DFT results

## Na2ScTiO4 (P2/m), +1.6% biaxial strain in the (001) plane
PBEsol+DMFT results
max. long-lived d moment (PM state): 0.934 μB
largest instantaneous d-shell magnetic moment: 1.326 μB